* low-cristobalite SiO₂(101) (single-silanol coverage: 4.9 nm⁻²), band of the rock of CH2 bonded to C and Si (mixed with the antisymmetric Si-O stretch of O bonded to C and Si; one mode per cell) at the reacting site after the step O-H* + Si(nPr)(OMe)3 → O-Si(nPr)(OMe)2* + MeOH, in-plane cell area of 1.6 nm²: GGA-PBEsol (remark: not checked against measurements; the product may have lower forms; less sure, as it couples to atoms that were held) infrared intensity (per cell, field normal to the surface) 0.3 km/mol